compound	space group	case	method	remark	result
SiH3(NiPr2)/H/Si0.5Ge0.5(100)-(2×1) with 1 ML H, i.e. one H per surface dimer atom	-	molecular adsorbate, areal density 0.82 nm⁻²	r2SCAN+rVV10	one random arrangement of the alloy	shortest nonbonded distance from adsorbate Si to surface H 2.80 Å; largest change in Si-H bond length on adsorption -0.010 Å
a-C:H with 36 at.% H (modeled as C96H54)	-	reaction C=C + HF → C(F)-CH of one molecule with one C=C bond, at one 1.32 Å bond picked as typical, with the attacked C bonded to 3 C, and the double bond's other C to 3 C at angles of 116° and 126° to the bond	r2SCAN+rVV10	barely checked against measurements; the glass is a bond-switching model; probably about 0.2 eV too low, to judge by coupled cluster on molecules	transition-state energy (relative to the free gas and the empty glass) 1.76 eV; activation barrier (from the molecule's lowest state beside the bond) 2.32 eV
amorphous Al2O3 with 7.2 OH per nm²	-	reaction O-H* + SiMe2(nOct)(NMe2) → O-SiMe2(nOct)* + HNMe2 (SiMe2(nOct)(NMe2) = (dimethylamino)dimethyl(octyl)silane), 2.22 nm² cell	rev-vdW-DF2//r2SCAN+rVV10	not checked against measurements; one patch of a glass that a learned potential made; the slab has a lower form	reaction energy (from the separated reactants to the adsorbed products) -1.42 eV; reaction energy (from the separated reactants to the separated products) -0.96 eV; reaction energy (from the separated reactants to the separated products, with the surface annealed) -1.16 eV; desorption energy of the gaseous product 0.46 eV
elemental silicon	Fd-3m	primary Si recoil, T = 0 K, 144 atoms, CN = 4 (Si), initial velocity along [0.72 1 0.27], 24° off the PKA→bonded neighbor vector, impact parameter b = 1.0 Å to Si 2.1 Å ahead	r2SCAN molecular dynamics	-	greatest kinetic energy of any other atom (after a recoil of 18.8 eV) 7.9 eV; greatest kinetic energy of any other atom (after a recoil of 20.6 eV) 8.5 eV
amorphous Al2O3 on an amorphous InGaZnO4 substrate	-	O vacancy with added NH (charge +2; 1.4 Å into the amorphous InGaZnO4 from the interface; nearest its centre are N at 1.4 Å, H at 1.4 Å and O at 1.8 Å) in a stack	PBEsol on HSE06 geometries	atoms' shifts narrowly missed their lab check; one small model of the interface; includes a wider rearrangement of the stack; the passivant doesn't stay bonded at the defect	initial-state O 1s binding-energy shift caused by the defect (one atom 1.8 Å from the defect's centre) 0.94 eV; initial-state Ga 2p binding-energy shift caused by the defect (one atom 1.9 Å from the defect's centre) 0.11 eV; initial-state In 3d binding-energy shift caused by the defect (one atom 2.0 Å from the defect's centre) 0.27 eV; initial-state O 1s binding-energy shift caused by the defect (one atom 2.1 Å from the defect's centre) -0.08 eV; initial-state O 1s binding-energy shift caused by the defect (one atom 2.4 Å from the defect's centre) 0.05 eV; initial-state Al 2p binding-energy shift caused by the defect (one atom 2.6 Å from the defect's centre) 0.63 eV
isolated slab with 6 metal-atom layers built from bulk ferroelectric Pca21 ZrO2 in the (101) orientation	-	P along [001], double-sided H2O adsorption (3 per face) with 1 H⁺ removed at P+ and re-adsorbed at P−, all per 37 Å² cell	HSE06 on r2SCAN+rVV10 geometries	not checked against measurements; sensitive to the arrangement of H; the k-mesh can miss a band edge	electron affinity (from the bulk band edge, polarization's positive face) 2.02 eV; electron affinity (from the bulk band edge, polarization's negative face) 0.64 eV
gaseous InMe(OMe)	-	name: methoxo(methyl)indium	binary-encounter-Bethe (BEB) theory on Hartree-Fock orbitals with an ωB97M-V threshold	not checked against measurements	total electron-impact ionization cross section at 50 eV 10.7 Å²; total electron-impact ionization cross section at 70 eV 11.5 Å²; total electron-impact ionization cross section at 100 eV 11.4 Å²; total electron-impact ionization cross section at 200 eV 9.36 Å²; total electron-impact ionization cross section at 500 eV 5.71 Å²; total electron-impact ionization cross section at 1000 eV 3.53 Å²
gallium mononitride	-	antisite N on the Ga sublattice (N_Ga), net spin moment: 1 μB for charge +1, 0 μB for charge 0	HISS	-	mass-weighted displacement ΔQ between the charge states (+1/0) 1.94 amu^½ Å; largest displacement of an atom between the charge states (+1/0) 0.27 Å
C replacing Si at the Σ11 (113)[1-10] STGB in fluorite-structure CoSi2	-	solute coverage of one atom per 0.94 nm²	r2SCAN	not checked against measurements; the host has moments that may be an artifact; the fracture surfaces are metastable	Rice-Wang change in the work of separation per solute atom (negative if embrittling) (solute left where the cleavage finds it) 0.54 eV; change in the work of separation per area (solute left where the cleavage finds it) 0.09 J/m²; free-surface segregation energy from a substitutional site in bulk CoSi2 (negative if bound) (solute left where the cleavage finds it) -0.85 eV
a-Al2O3 dielectric layer contacted on both sides by Ru(0001)	-	at interface 1	r2SCAN	one small model of the interface; the same calculation in HSE06 failed its lab check on electron barriers	hole barrier from the Fermi level to the oxide's VBM 2.31 eV
bixbyite In2O3(111) fluorinated to 3.4 bridge-bonded F atoms nm⁻²	-	surface In atom (bonded to 3 O and 3 F; 1.5 Å below the surface's top heavy atom)	r2SCAN on r2SCAN+rVV10 geometries	-	Bader charge of In (ground state) 2.00 e; Bader charge of In (with the core hole, counting its charge) 2.46 e
c-boron nitride	-	vacancy–vacancy complex (V_N–V_B), charge +2, spin 1, about C3v symmetry, nucleus: N with 4 B at 1.56 to 1.58 Å, 2.47 Å from the atom with the most spin, mean of 3 alike	HSE06	-	principal ¹⁴N hyperfine value (smallest in size) 1.72 MHz; principal ¹⁴N hyperfine value (middle in size) 1.74 MHz; principal ¹⁴N hyperfine value (largest in size) 4.88 MHz; core-polarization part of the isotropic ¹⁴N hyperfine coupling -0.93 MHz
MoOI3 on the Si-terminated (110) surface of Mo3Si	-	-	detailed balance with unit sticking on rev-vdW-DF2	this method missed its lab check on binding energies	log10 of the desorption rate constant in s⁻¹ (200 °C) -24.6; log10 of the desorption rate constant in s⁻¹ (300 °C) -16.9; log10 of the desorption rate constant in s⁻¹ (400 °C) -11.6
the gas-phase dissociative ionization e⁻ + LiCl → Li + Cl⁺ + 2 e⁻	-	-	r2SCAN-D4//ωB97X-D3(BJ)	not checked against measurements	thermochemical threshold energy at 0 K 17.75 eV
amorphous InGaZnO4	-	O atom (bonded to 3 In and 1 Ga at 1.95 to 2.34 Å), defect-free, quenched sample 4	r2SCAN	such values missed their lab check; a learned potential made the glass	quadrupole coupling C_Q of ¹⁷O 1.76 MHz; field-gradient asymmetry η 0.44
Al(CH2CHCH2)(C2H5)* dissociation into Al(C2H5)* and CH2CHCH2* on the Al/Rh-terminated RhAl(110) surface	-	-	harmonic transition-state theory on rev-vdW-DF2	this method missed its lab check on barriers	log10 of the backward rate constant in s⁻¹ (300 °C, per site at unit coverages) 7.3
reaction Cu(cod)* → Cu(cyclo[CH2CH2CHCHCH2CHCHCH])* + H* on Al-terminated θ-CuAl2(001)	-	cod: 1,5-cyclooctadiene	RPBE//rev-vdW-DF2	this method puts whole depositions too far uphill	reaction energy (each species adsorbed separately) 0.19 eV
β-trisilicon tetranitride	-	C incorporated on the Si sublattice (C_Si), charge -3, spin 1/2, about C1 symmetry, nucleus: Si with 4 N at 1.72 to 1.74 Å, 2.51 Å from the atom with the most spin	r2SCAN on HSE06 geometries	this charge is never the stable one	net spin on the atom (in its Voronoi cell) 0.007 electrons
anatase TiO2	I41/amd	Br on O's site	r2SCAN	-	Bader charge of the Br atom (defect charge +7) 1.95 e; Bader charge of the Br atom (defect charge +5) 1.13 e; Bader charge of the Br atom (defect charge +3) 0.23 e; Bader charge of the Br atom (defect charge +1) -0.50 e
Ti-substituted Hf0.5Zr0.5O2 (monoclinic, P21/c) with a Ti cation fraction of 6.25%	-	Hf15Zr15Ti2O64 SQS supercell, one configuration, matched to the polar phase's (001) plane at +1% biaxial strain, own lowest-energy orientation	PBEsol	not checked against measurements	energy relative to the polar Pca21 film -55.3 meV per formula unit
bare (0001)-oriented ruthenium surface	-	C atom (bonded to H, 2 C and Ru; one of 5 alike) of intact adsorbed (benzene)(1,3-cyclohexadiene)ruthenium, areal coverage of 0.99 per square nanometer	RPBE ΔSCF on r2SCAN+rVV10 geometries	not checked against measurements; partly dissociated, with a bond stretched by over 18%; at best metastable, as a reacted form is lower	core-level C 1s binding-energy shift (relative to C bonded to H, 2 C and Ru in gaseous Ru(C6H6)(chd), 1.43, 1.52 and 2.16 Å from its heavy neighbours, after adding the adsorbate-free surface's work function) -0.11 eV
amorphous indium gallium zinc oxide with an atomic ratio of In:Ga:Zn = 1:3:2	-	Ga atom (with a share of the trapped electrons; neighbours O at 1.85, 1.89 and 1.92 Å; nearest metal Ga at 2.51 Å; 1.54 Å from the defect) at an O vacancy (charge 0; the missing O was bonded to 1 In and 2 Ga; nearest metals Ga at 1.5 Å, Ga at 1.6 Å, In at 2.7 Å, Zn at 3.3 Å and In at 3.5 Å)	LAK on r2SCAN geometries	such values missed their lab check; a learned potential made the glass	quadrupole coupling C_Q of ⁷¹Ga 23.7 MHz; field-gradient asymmetry η 0.81
the aqueous oxidation of the Si-H bond of SiH-H on an edge of a ten-atom cage cut from silicon and capped with H, as on a (100) face (a cluster model of silicon) by peracetic acid	-	3 further explicit waters, etchant at 1 mol/L, multistep oxidation	LC-ωPBE-D3(BJ)/SMD//B3LYP-D4	this method missed its lab check; in ωB97M-V/SMD it lies below a neighboring minimum, so is no barrier from that side	Gibbs energy of the first transition state relative to the separated reactants (Si-O forms and 2 H transfers, 25 °C) 93.6 kJ/mol
isolated neutral Br–Ba atom pair	-	most stable electronic state found, E = 0 for the dissociated atoms	scalar-relativistic CCSD(T)	not checked against measurements	interaction energy (1.1 Å apart) 172.0 eV; interaction energy (1.2 Å apart) 119.9 eV; interaction energy (1.3 Å apart) 83.89 eV; interaction energy (1.5 Å apart) 41.01 eV; interaction energy (1.6 Å apart) 28.18 eV; interaction energy (1.8 Å apart) 12.38 eV